Calculations on ZnCd3Te4 (Pm-3m) with PBE (remark: doubtful: it includes the strain energy of another functional's geometry) yield a ΔE_mix vs. Fm-3m CdTe and Fm-3m ZnTe of 20.93 meV per atom.